Calculated properties

HSE06 on r²SCAN geometries gives an In atom (neighbours O at 2.08, 2.16, 2.17, 2.22, 2.27 and 2.30 Å; nearest metal Zn at 3.01 Å; 4.14 Å from the defect) at an O vacancy with one H 2.1 Å away (charge 0; as H on metal; the missing O was bonded to 2 In and 1 Zn; the metals nearest to the vacant site are In at 2.1 Å, In at 2.1 Å, Zn at 2.4 Å, Zn at 3.6 Å and Zn at 3.6 Å) in low-density a-InGaZnO4 (ρ = 5.53 g/cm³) (remark: not checked against measurements; a learned potential made the glass; the structure isn't a minimum in HSE06; it may ionize in a larger cell; this method's Ga and In couplings were 30 to 70% too small in two measured radicals; the isotropic part lacks core polarization; this form is never the stable one in HSE06) a Fermi contact term for ¹¹⁵In of 145 MHz, a principal value of A(¹¹⁵In) with the smallest magnitude of 141 MHz, a ¹¹⁵In A-tensor principal value (middle by absolute value) of 142 MHz and a principal ¹¹⁵In hyperfine coupling constant of greatest magnitude of 152 MHz.